Simulation summary

amorphous In-Ga-Zn oxide (In:Ga:Zn = 5:1:6), O atom (bonded to 3 In and 1 Zn; 3.69 Å from the defect) at two interstitial H from a split H2 (charge 0; as one H on metal and a hydroxyl; the metals nearest to either H are Zn at 1.7 Å, Zn at 1.8 Å, In at 2.7 Å, Zn at 2.7 Å and Zn at 2.7 Å) by LAK on r2SCAN geometries (remark: such values missed their lab check; a learned potential made the glass) -> ¹⁷O quadrupolar coupling constant C_Q 2.92 MHz
short-circuited Cr(111)/HfO₂(111)/Cr(111) capacitor with the film in the ferroelectric Pca2_1 phase, 6 cation layers thick, bcc Cr strained to match the film, single domain with abrupt interfaces, polarization relative to cubic fluorite by r2SCAN+rVV10 (remark: not checked against measurements; the electrode is strained by up to 5.6%) -> Pz(film center)/Pz(bulk) 118 %
amorphous HfO₂ surface with OH at an areal density of 6.7 nm⁻², Cl atom (bonded to Ta, and to Hf of the surface) of intact adsorbed TaCl5, surface coverage 0.84 nm⁻² by PBEsol ΔSCF on r2SCAN+rVV10 geometries (remark: not checked against measurements; one small patch, and a learned potential made the glass; a bond of the surface opens) -> core-level Cl 2p3/2 binding-energy shift relative to Cl bonded to Ta in gaseous TaCl₅, a mean over 5 such atoms -2.65 eV
Zr(NMe2)4 adsorbed on hydroxylated bixbyite In2O3(111), with 3.4 bridging OH per nm², coverage 0.56 per nm², reacted: ZrC8H25N4 (with H from the surface, on In and O) by HSE06-D3//r2SCAN+rVV10 (remark: not checked against measurements; other products may be lower) -> reactive adsorption energy E_ads vs. gas-phase adsorbate (more negative = stronger binding) -2.86 eV
sublimation 1/2 Dy2(C7H11O4)6(s) → DyC21H33O12(g) (C7H11O4 has SMILES CCOC(=O)C=C([O-])OCC), molecular crystal, SG P1̄, 2 f.u./primitive cell by r2SCAN-D4//rev-vdW-DF2 (remark: the same calculation in rev-vdW-DF2 missed its lab check on differences between like compounds; a free molecule wasn't fully relaxed) -> ΔE_sub (static, no vibrations) 195.6 kJ/mol, ΔH_subl at 298 K (est., static energy less 2RT) 190.6 kJ/mol
Hf at the Mo(110)/TiN(111) coincidence interface with N-terminated TiN, one impurity atom per 0.98 nm², near-coincidence match of 14:13 surface cells, in-plane rotation 0.8°, misfit accommodated by straining TiN 0.2% and -2.7% by r2SCAN meta-GGA (remark: this method missed its lab check; an idealized interface, with no sites tried inside the TiN; the fracture surfaces are metastable) -> Rice-Wang embrittlement energy per solute atom, signed negative for embrittlers and positive for cohesion enhancers, solute ending up on the Mo fracture surface 0.55 eV, change in ideal work of separation per area, solute remaining on the Mo surface 0.09 J m⁻²
cubic CHf (Fm3̄m, no. 225), vacancy-assisted Ca migration, Hf-site substitutional–vacancy pair, vacancy also on the Hf site by r2SCAN meta-GGA -> Bader charge on Ca at the saddle point 1.30 e, Ca magnetic moment at the saddle point 0.08 Bohr magnetons, saddle-point relaxation volume 11.4 Å3, shortest Ca-C interatomic distance at the saddle point 2.40 angstrom
HfSiO4 (I41/amd), vanadium (V, which isn't a vacancy) on Hf's site, charge 0, spin 1/2, about D2d symmetry, nucleus: O with 1 Si at 1.63 Å, 1 V at 2.05 Å and 1 Hf at 2.27 Å, 2.05 Å from the atom with the most spin, mean of 4 alike by DD-PBE0 on HSE06 geometries -> isotropic hyperfine parameter a for ¹⁷O 8.35 MHz, ¹⁷O anisotropic HFCC A_aniso (A∥ = A_iso + 2A_aniso) -3.47 MHz, atomic spin population (Voronoi partitioning) 0.010 electrons
Ti-terminated TiN(111) slab, bare, etch step Cl2(g) → 2 Cl (each on 3 Ti) (Cl2 breaking its Cl-Cl bond), in-plane supercell area: 0.93 nm2 by RPBE//r2SCAN+rVV10 (remark: not checked against measurements; its electronic state is in doubt; r2SCAN+rVV10's magnetism here may be an artefact) -> E(product) − E(separated reactants) -6.66 eV
rutile O₂Sn (P4₂/mnm, no. 136), Mn_{Sn}, charge -1, spin 2, about C2h symmetry, nucleus: Sn with 6 O at 2.00 to 2.08 Å, 3.71 Å from the atom with the most spin, mean of 2 alike by PBEsol on HSE06 geometries (remark: rough, as it's sensitive to the k-mesh; the isotropic part lacks core polarization) -> a_iso(¹¹⁹Sn) -17.2 MHz, anisotropic ¹¹⁹Sn hyperfine coupling constant b (A∥ = a + 2b) -1.12 MHz
a-InGaO (In:Ga = 3:1), O atom (bonded to 2 In and 1 Ga at 1.89 to 2.11 Å), no defects, quench #8 by HSE06 on r2SCAN geometries (remark: such values missed their lab check; a learned potential made the glass) -> ¹⁷O quadrupolar coupling constant C_Q 4.43 MHz
amorphous Ta₂O₅ with an areal OH density of 4.7 groups/nm², reaction O-H* + O-Zr(NMe2)3* → (O)2Zr(NMe2)2* + HNMe2 (later ligand exchange; following O-H* + Zr(NMe2)4 → O-Zr(NMe2)3* + HNMe2; the grafted Zr is bonded to two O and one OH of the surface), 1.27 nm² simulation cell by r2SCAN+rVV10 (remark: one patch of a glass that a learned potential made; the proton has already passed before the step; the starting fragment isn't quite the equation's) -> ΔZPE of reaction (to separated products) -0.09 eV
ε-TaN(101̄1), N-terminated, with one N at 0.8 Å depth replaced by Mo, relaxed Mo position: off-site by BEEF-vdW on rescaled rev-vdW-DF2 geometries (remark: the same calculation in rev-vdW-DF2 missed its lab check on pure metals; reference state: metastable, as a structure with a displaced host atom lies over 1 eV lower) -> energy change on moving the impurity to this site from an equivalent site 4.8 Å below the surface -5.97 eV
gas-phase ligand exchange between GeH₃Cl and BH₃ to form GeH₄ and BH₂Cl by ωB97M-V//ωB97X-D3(BJ) (remark: not checked against measurements) -> 298 K reaction enthalpy -33.3 kJ/mol, Gibbs free energy of the products relative to the reactants at 100 °C and 1 bar -33.1 kJ/mol, Gibbs free energy of the products relative to the reactants at 200 °C and 1 bar -32.9 kJ/mol, Gibbs free energy of the products relative to the reactants at 300 °C and 1 bar -32.7 kJ/mol, Gibbs free energy of the products relative to the reactants at 400 °C and 1 bar -32.4 kJ/mol
cubic AlRh (Pm3̄m, no. 221), solute Ni atoms, element-rich limits at μi = μi(pure element) or where a vacancy formation energy reaches zero, other compounds neglected by r2SCAN meta-GGA (remark: this method missed its lab check) -> equilibrium activation energy Q for diffusion via Al vacancies in the Rh-rich limit, measured from its lowest-energy site 2.75 eV, activation energy for Al-vacancy-mediated diffusion at equilibrium under Al-rich conditions, referenced to the most stable site 6.68 eV
breaking by HF₂⁻ in the presence of NH₄⁺, in water, of the Si-Si bond of a corner Si(OH)-Si on a ten-atom silicon cage capped with H (a (111)-face cluster model of silicon), 3 extra explicit H2O, [preassociated etchant] = 1 M, associative mechanism by ωB97M-V/C-PCM//B3LYP-D4 (remark: this method missed its lab check; the change with temperature is unreliable) -> log10 of the per-bond transition state theory rate in s⁻¹ at 80 °C with 1 M preformed etchant complex -0.2
hydroxylated α-Al₂O₃(0001) (15.3 bridging OH/nm²), Ta atom (in Cl3Ta; bonded to 3 Cl, and to 3 O of the surface) of the adsorbed product of the step O-H* + O-TaCl4* → (O)2TaCl3* + HCl (earlier: TaCl5 binds at O-H and loses Cl as HCl), surface coverage 0.73 nm⁻² by HSE06 ΔSCF on r2SCAN+rVV10 geometries (remark: not checked against measurements; the product may have lower forms; less sure for a transition metal in a compound) -> Ta 4f7/2 XPS peak shift in binding energy, referenced to Ta with 5 bonded Cl neighbours in TaCl₅ vapour -3.17 eV
Zn-site-doped ZnO (P63mc, [Bi]/([Bi]+[Zn]) = 2.78%, N_Bi = 1.2×10²¹ cm⁻³), neutral dopants arranged periodically, fixed undoped r2SCAN cell, without spin-orbit interaction by LAK on r2SCAN geometries (remark: the same calculation in HSE06 missed its lab check) -> optical band gap widening of the undoped host with the same number of electrons in the rigid-band model 1.319 eV, optical effective mass m*_opt from rigidly filling the undoped host's conduction band with as many electrons 0.469 m_e, bare plasma frequency ωp of the pristine host under rigid-band n-type doping to the same carrier density 1.86 eV
α-cristobalite SiO2(101) with 4.9 single silanols per nm², band of the O-H stretch of hydrogen-bonded OH bonded to Si (one mode per cell) at the reacting site after the step O-H* + HfCp(NMe2)3 → O-Hf(NMe2)3* + CpH, 1.6 nm² cell by rev-vdW-DF2 (remark: such values missed their lab check in r2SCAN+rVV10; the product may have lower forms) -> harmonic normal-mode frequency 2393 cm-1
CH₃CH(CH₃)OH* on cod-precovered Ru(0001) (1.3 cod/nm²), 1.59 nm² cell, cod: 1,5-cyclooctadiene by RPBE//rev-vdW-DF2 (remark: the same calculation in rev-vdW-DF2 missed its lab check on clean surfaces) -> surface binding energy of the adsorbate, Eb (negative if bound) 0.19 eV
initially adsorbate-free p(2×2) asymmetric-dimer Si(100) slab with Cl added at an areal density of 10.2 nm⁻², one impact of a neutral 25 eV Ar atom, at normal incidence, lateral offsets 1.95 Å from Cl (1.1 Å down from the top) and 1.75 Å from Si (4.3 Å down from the top), surface at 0 K by RPBE on r2SCAN geometries (remark: not checked against measurements; a longer run might end differently; one trajectory, not a mean) -> residual energy change ΔE (relaxed slab and departed species at rest minus unperturbed slab and free projectile) 1.12 eV
tetragonal MgSe₂Zn (P4̄m2, no. 115), Re_{Mg}, ordered phase of the alloy by r2SCAN+rVV10 with HSE06 band edges (remark: spin-orbit coupling matters here, and is left out; less sure for a partly filled d or f shell; a charge may not be stable; an unsure finite-size correction; the host's gap may be too narrow) -> triple donor level (3+/2+) above Ev 0.28 eV, triple donor level (3+/2+) below Ec 2.66 eV
tetragonal N₅Ta₄ (I4/m, no. 87), Pt diffusing interstitially by r2SCAN meta-GGA -> Bader charge on Pt at the saddle point -0.14 e, Pt magnetic moment at the saddle point 0 Bohr magnetons, saddle-point relaxation volume 21.4 Å3, shortest Pt-N interatomic distance at the saddle point 1.93 angstrom
NbAl3 (I4/mmm), Zn migration by the vacancy mechanism, on Al's site, paired with a vacancy of Al, rich limits set by the pure elements or spontaneous vacancies, ignoring other compounds by r2SCAN meta-GGA (remark: this method missed its lab check; diffusion in real samples may be far faster) -> Nb-rich activation energy for diffusion via equilibrium vacancies 3.08 eV, Al-rich activation energy for diffusion via equilibrium vacancies 3.72 eV
surface reaction Si₂H₆* → SiH₃SiH₂* + H* over Si-terminated CoSi₂(111) with a preadsorbed cyclopentadienyl density of 2.7 per nm², periodic surface cell of 1.49 square nanometres by RPBE//rev-vdW-DF2 (remark: the layer rearranges into a higher form than its reference, and a lower one may exist; the barrier may be far too high, as the path may not begin at the reactant's lowest pose; the search may have missed a lower arrangement of the layer; DFT didn't follow the whole path) -> reverse barrier referenced to the products adsorbed separately 1.08 eV
β-Si₃N₄(0001) with NH₂ and NH coverages of 6.0 and 6.0 nm⁻², band of the C-C stretch of CH3 bonded to C (mixed with the rock of CH3 bonded to C; the higher in wavenumber of 2 such; 2 modes per cell) at the reacting site after the step N-H* + Hf(NEtMe)4 → N-Hf(NEtMe)3* + HNEtMe, slab model with a cell area of 1.5 nm² by rev-vdW-DF2 (remark: such values missed their lab check in r2SCAN+rVV10; the product may have lower forms) -> ω_harm (intensity-weighted mean) 1030 cm-1
the gas-phase dissociative ionization e⁻ + ZrCl3(NiPr2) → ZrCl3⁺ + NiPr2 + 2 e⁻ by B2GP-PLYP-D3(BJ)//ωB97X-D3(BJ) (remark: not checked against measurements) -> thermodynamic threshold (T = 0 K) 11.99 eV
aqueous-phase oxidation of the Ge-Ge bond of GeH(GeH₃)₂-GeH₃ (Ge cluster model) by PAA + HF, 3 additional explicit water molecules, 1 M preassociated etchant, single-step oxidation by ωB97M-V/C-PCM//B3LYP-D4 (remark: this method missed its lab check; the change with temperature is unreliable; B3LYP-D4 and ωB97M-V disagree, so the saddle may be misplaced; probably too high, as this functional overestimates saddles with a long O-O bond; ωB97M-V's barriers for Ge and SiGe are far above those from measured etch rates) -> log10 of the per-bond transition state theory rate in s⁻¹ at 80 °C with 1 M preformed etchant complex -12.0
(001)-oriented polar orthorhombic Hf₀.₅Zr₀.₅O₂ (space group Pca2_1) between short-circuited oxygen-terminated RuO₂(100) electrodes, 8 cation planes thick, ordered alloy, rutile RuO2 strained to fit the film, abrupt single-domain model, polarization counted from cubic fluorite, with 1/2 N added for each outermost cation at its top interface, polarized toward the top interface, at the interface that the polarization points toward by r2SCAN+rVV10 (remark: not checked against measurements; the film reconstructed here) -> Zr(film)–Ru(electrode) contacts per unit interface area 7.6 per nm², length of the shortest contact between zirconium in the film and ruthenium in the electrode 2.99 angstrom, ⟨d⟩ of Zr(film)–Ru(electrode) contacts 3.29 angstrom, Hf(film)–Ru(electrode) contacts per unit interface area 7.6 per nm², length of the shortest contact between hafnium in the film and ruthenium in the electrode 3.06 angstrom, ⟨d⟩ of Hf(film)–Ru(electrode) contacts 3.41 angstrom
a-GaZnO (Ga:Zn = 2:1), O atom (bonded to 2 Ga and 2 Zn; 3.06 Å from the defect) at interstitial H (charge -1; as H on metal; nearest metals Zn at 1.6 Å, Zn at 1.7 Å, Zn at 2.8 Å, Ga at 3.0 Å and Zn at 3.1 Å) by LAK on r2SCAN geometries (remark: such values missed their lab check; a learned potential made the glass; usually not the lowest form at this charge) -> ¹⁷O quadrupolar coupling constant C_Q -1.41 MHz
tetragonal Pt₂Si (I4/mmm, no. 139), unsupported Ø 0.65 nm nanowire with [110] axial orientation, made, 12 atoms/cell, cell formula Pt₈Si₄ by r2SCAN meta-GGA (remark: partly reconstructed from the ideal cut) -> broadened density of states at the Fermi level (EF in the band gap) 0.231 states/(eV atom)
Si(001) with an overlayer of Si₃N₄, N atom (bonded to 1 H at 1.03 Å and 3 Si at 1.79 to 2.00 Å; bonded to the added H; 0.2 Å into the amorphous Si3N4 from the interface) at interstitial H (charge +1; 0.4 Å into the Si from the interface) in a stack by r2SCAN ΔSCF on HSE06 geometries (remark: atoms' shifts narrowly missed their lab check; one small model of the interface) -> ΔBE(N 1s) vs. the interior mean of defect-free amorphous Si₃N₄ 1.85 eV